DFT results

DFT-HSE06 gives a vacant O site near the interface of orthorhombic-phase HfO2(100) on amorphous SiO2 (d = 5.7 Å from interface 1 into a-SiO2, local coordination 2 × Si) (remark: one site in one model; a metastable level; includes a wider rearrangement of the stack; not converged with the cell's size; this method missed its lab check; includes rebonding) a vertical trap level above E_V of orthorhombic HfO2 for charge -1 to 0 of 1.01 eV, a lattice relaxation energy following the vertical -1 → 0 transition of 4.58 eV and a configuration coordinate displacement ΔQ for the 0/-1 transition of 21.2 amu^½ Å.